DFT results

[HSE03] ordered SnSe₀.₇₅S₀.₂₅Te, atomically thin sheet, isotropic in-plane strain of +1% (remark: doubtful: the step to a band edge, which was taken from another method's bands, may not hold here): calculated electronic band gap = 0.00 eV
[MACE-MPA-0 (machine-learned potential)] ordered Hf₀.₅Zr₀.₅O₂ (P4̄m2, no. 115): softest optical mode frequency at q = 0 (negative if unstable) = 38.72 1/cm
[PBE] LuY2Ni3Sb3 (P3m1): cell length a = 4.477 Å, c-axis length = 10.96 Å, D_calc = 7.802 g/cm^3, average nearest-neighbour interatomic distance = 2.720 Å, min. Sb–1NN distance = 2.677 Å, longest Sb–neighbour distance in the first coordination sphere = 2.780 Å
[WC] BaSrFeBiO6 (F-43m): largest atomic spin magnetic moment = 2.476 Bohr magnetons